First-principles data

* W diffusion along the (10-13)[1-210] symmetric tilt grain boundary in hcp Ru: RPBE (remark: the same calculation in r2SCAN missed its lab check) energy difference between substitutional W and the most stable state of W there 0.00 eV, energy of the W–vacancy complex on Ru sites above the most stable W configuration there 1.88 eV
* GB diffusion of W in fcc Rh, Σ9 (221)[1-10] symmetric tilt boundary: RPBE (remark: the same calculation in r2SCAN missed its lab check) energy difference between substitutional W and the most stable state of W there 0.00 eV, energy of the W–vacancy complex on Rh sites above the most stable W configuration there 1.33 eV, relative energy of the W interstitial or interstitialcy, referenced to the most stable W state there 1.92 eV